Computed values

- [Cd(C2O4)(OH)(H2O)2]⁻ dissolved in water, distorted trigonal bipyramidal, singlet, ligand bound by 2 carboxyl O; ligand, in any protonation state: oxalate: ωB97M-V/SMD//B3LYP-D4 with no outer waters IAO partial charge of Cd 1.56 e, total IAO charge on the oxalate ligand -1.84 e, mean IAO fragment charge per aquo ligand 0.05 e, IAO charge on the hydroxide ligand -0.82 e, charge of the most positive hydrogen atom in the intrinsic atomic orbital basis 0.430 e